First-principles data

gaseous Cr(CO)5(PH3), name: pentacarbonyl(phosphine)chromium | ωB97M-V//ωB97X-D3(BJ) | C 2p weight in the excess-electron MO of the fragmented anion 38 % | Cr 3d weight in the excess-electron MO of the fragmented anion 28 % | O 2p weight in the excess-electron MO of the fragmented anion 18 % | P 3p weight in the excess-electron MO of the fragmented anion 6 % | contribution from outside the free atoms' occupied shells to the added electron's orbital in the fragmented anion 6 % | ⟨r²⟩^(1/2) of the extra electron's orbital in the dissociated anion 2.2 Å